MgCdO2 (R3m) by GGA-PBEsol → elastic stiffness c33 206.1 GPa, elastic stiffness c44 22.58 GPa, Hill-averaged Poisson ratio 0.379, aggregate compressional wave velocity VP 5.376 km s⁻¹, S-wave velocity of the polycrystalline material 2.374 km s⁻¹, elastic Debye temperature θD 331.7 K
copper(I) tetrabromoaluminate (CuAlBr₄) (I4̄) by LDA+U → elastic stiffness c33 31.54 GPa, elastic stiffness c44 16.00 GPa, Hill-averaged Poisson ratio 0.254, aggregate compressional wave velocity VP 2.643 km s⁻¹, S-wave velocity of the polycrystalline material 1.517 km s⁻¹, elastic Debye temperature θD 169.1 K